Calculated properties

Q: What does r2SCANh give for Al1 Au1 Hg2 Se4 in I-42m?
A: The computed bandgap energy is 0.4 eV.